## L12 Pd3Ti
HSE06 results
N(E) within ~0.2 eV of EF: 0.239 states/eV per atom
⟨vF⟩: 4.613 10⁵ m/s

## B2PN (space group #122)
GFN1-xTB (tight binding) results
me*: 0.69 m_0

## BaVNiP2 (space group I-4m2), -2% biaxial strain in the (001) plane
PBEsol+SOC results
magnetic moment per atom: 0.19 μ_B/atom

## SnMgKRbTe4 (space group #93)
MACE-MPA-0 (machine-learned potential) results
formation energy from the elements: -0.70 eV/atom

## C4H20Cl6Ir2O6 (space group #2), -1.6% isotropic strain within the (001) plane
r²SCAN+D3(BJ)-ATM results
calculated min. direct gap: 2.500 eV

## C2N2S3 (space group Pnma)
HSE06+D3(BJ) results
lowest ω_opt(Γ) (< 0 if imaginary): 38.07 cm-1

## CuYTe2 (space group #164)
PBEsol results
mean atomic volume: 24.6 Å^3/atom

## Na2Se5 (space group #12), applied [001]–[010] shear of +0.75%
HSE03 results
calculated energy band gap: 0.94 eV

## krypton (space group #194), under an applied pressure of 1 GPa
MS2 results
me*: 0.46 m_0
lab value: Kr (solid, Fm-3m) at ambient pressure: electron mass 0.5 m_e (from Wannier series of methyl iodide impurity, impurity absorption spectra)

## Li6AsBi (space group #187)
PBEsol results
density ρ: 3.719 g/cm³
average nearest-neighbor distance: 2.599 Å
a-axis lattice constant: 4.553 Å
length of lattice vector c: 8.095 Å
avg. NN distance at the Bi site (11 neighbors): 2.855 Å

## C8H6S2 (space group P21/c), -0.75% uniaxial strain along [001]
r²SCAN+D3(BJ) results
calculated min. direct gap: 2.802 eV

## NbHf3CN3 (space group #38), -0.5% isotropic strain within the (001) plane
HSE06 results
N(E) within ~0.2 eV of EF: 0.248 states/eV per atom
strain energy Es: 1.228 meV atom⁻¹
mean in-plane stress σ∥ (positive = tensile): -3.549 GPa